Calculated properties

At the r2SCAN+rVV10 level, LaBi2O3N [P21/m] shows a compression modulus of 64 GPa. At the DFT-r2SCAN level, Ta3Ni4Pt2 [Immm] shows a theoretical band gap of 0.00 eV. According to DFT-r2SCAN, Sr4Ba3IClF12 [P-6] has a theoretical Eg^dir of 5.85 eV. According to r2SCAN+U, Cr7YCa7SiO32 (120) [I222] (on: anion) has an anion-site hydrogen adsorption energy ΔE_ads of -2.88 eV.